{"compound": "orthorhombic indium monosulfide", "method": "perturbation theory (r2SCAN)", "high-frequency dielectric constant used as input to AMSET": 8.5}
{"compound": "Fe2Ir", "space_group": "Cmcm", "method": "r2SCAN", "largest local moment [μB]": 3.21, "magnetization [T]": 2.09, "absolute DOS spin polarization at EF [%]": 31, "FM stabilisation energy against the most favourable competing order [meV per magnetic atom]": 76}
{"compound": "Pd2In", "space_group": "Pnma", "method": "r2SCAN", "ρ [g/cm3]": 10.98, "ΔE vs. competing phases [meV per atom]": -10, "crystal binding energy relative to isolated atoms [eV atom⁻¹]": 4.10, "N(EF) [per eV per atom]": 0.41}
{"compound": "Ti2SnO6", "space_group": "P-31m", "method": "G0W0@r2SCAN, with spin-orbit coupling where it matters, at 300 K", "G0W0 electron density-of-states effective mass [m₀]": 1.28}
{"compound": "B2 W0.5Mo0.5", "method": "the Boltzmann equation for a metal (r2SCAN, scaled by Ziman's formula, with PBEsol's spin-orbit correction)", "phonon contribution to the resistivity at 77 K from Ziman's formula with the r2SCAN functional and any spin-orbit coupling (SOC) correction [micro-ohm cm]": 0.81}
{"compound": "HfTaRe", "space_group": "Imma", "method": "r2SCAN", "bulk modulus [GPa]": 219}
{"compound": "SmAsTe", "space_group": "Pnma", "method": "r2SCAN", "r2SCAN electron-phonon coupling constant λ at a doping of 0.05 holes per atom": 0.128, "r2SCAN ωln for hole doping of 0.05 per atom [meV]": 13.1, "r2SCAN-based critical temperature for superconductivity in anisotropic theory under p-type doping of 0.05 holes per atom [K]": 0.0, "superconducting Tc at 0.05 holes/atom (r2SCAN) [K]": 0.0}
{"compound": "Zr3SnO8(111) slab", "space_group": "P2", "method": "r2SCAN", "specific surface energy [J/m²]": 1.4}